crystal; symmetry; system; functional; theoretical HOMO-LUMO gap [eV]; largest single-site spin moment (m_max) [Bohr magnetons]
Mg2CdZnS4; No. 6; phosphorus on the sulfur site (P_S) (next to 3 Mg and 1 Zn), substitution level 1/16; PBE0; 1.776; 0.315